DFT results

FePt3 in P4/mmm, aluminum atom occupying a platinum lattice site (site 2 of 2), 1 in 24
functional: r2SCAN
DOS near EF (about ±0.4 eV): 0.652 states/eV per atom
total spin magnetic moment of the cell: 0.042 μ_B
max. atomic spin moment ms: 3.630 μ_B

ZnNi2Se4 in I41/amd, In substituting for Zn, 1 in 4
functional: r2SCAN+SOC
DOS near EF (about ±0.4 eV): 0.631 states/eV per atom

HfTiV2Ge2 in I4mm, Nb substituting for V, 1 in 10
functional: r2SCAN
DOS near EF (about ±0.4 eV): 0.553 states/eV per atom

CaAuGa6 in P4/mmm, copper atom occupying a gold lattice site, 1 in 4
functional: r2SCAN
DOS near EF (about ±0.4 eV): 0.262 states/eV per atom

Ba5V5O14 in P-3m1, hafnium atom occupying a vanadium lattice site (site 2 of 3), 1 in 5
functional: r2SCAN
remark: doubtful
DOS near EF (about ±0.4 eV): 0.293 states/eV per atom
spin polarization near EF: 20.85 %
total spin magnetic moment of the cell: 3.172 μ_B
max. atomic spin moment ms: 1.828 μ_B

Ba3Sc2O7 in I4/mmm
functional: PBEsol
DOS near EF (about ±0.4 eV): 0.931 states/eV per atom

FeCu2Al4 in I4/mmm
functional: r2SCAN+rVV10
DOS near EF (about ±0.4 eV): 0.468 states/eV per atom

PdAgO3 in Cmmm, sulfur atom occupying an oxygen lattice site (3-fold site), 1 in 18
functional: r2SCAN+rVV10
DOS near EF (about ±0.4 eV): 0.365 states/eV per atom

Ca3AlO in Pm-3m, Na substituting for Ca, 1 in 24
functional: LDA
DOS near EF (about ±0.4 eV): 0.573 states/eV per atom

PdAgS4 in P2/c, neutral S-on-Pd antisite, 24-atom cell
functional: r2SCAN
remark: doubtful: the cell's symmetry or starting geometry may have kept it from a lower structure
DOS near EF (about ±0.4 eV): 0.481 states/eV per atom

VNi5In in P4/mmm
functional: SOGGA11
DOS near EF (about ±0.4 eV): 0.739 states/eV per atom

Ir4Ni5 in I4/mmm
functional: MS1
DOS near EF (about ±0.4 eV): 1.330 states/eV per atom

Ta2Ru5Co in P4/mmm
functional: HSEsol
DOS near EF (about ±0.4 eV): 0.811 states/eV per atom

Ni5Co6 in C2/m
functional: PBEsol
DOS near EF (about ±0.4 eV): 1.133 states/eV per atom
spin polarization near EF: -63.03 %
max. atomic spin moment ms: 1.692 μ_B

Nb6MoSn in Pm-3
functional: r2SCAN
DOS near EF (about ±0.4 eV): 0.698 states/eV per atom

Ti2Mo3Si4 in P21/c
functional: HISS
DOS near EF (about ±0.4 eV): 0.446 states/eV per atom